Calculated properties

## AlAsGaSb [Pm], 3 + 3 superlattice
PBE results
average nearest-neighbor distance around Sb (CN = 4): 2.661 Å
average nearest-neighbor distance around As (CN = 4): 2.527 Å

## Al<sub>3</sub>AsPSb [Pmm2], 2 + 2 superlattice
PBEsol results
average nearest-neighbor distance around Sb (CN = 4): 2.620 Å

## AuSb<sub>2</sub>Sn<sub>2</sub> [Aea2], 1 + 1 superlattice
PBE results
average nearest-neighbor distance around Sb (CN = 4): 3.005 Å

## AsBiGa<sub>4</sub>PSb [Cm], 2 + 2 superlattice
r2SCAN results
average nearest-neighbor distance around Sb (CN = 4): 2.609 Å
average nearest-neighbor distance around Bi (CN = 4): 2.668 Å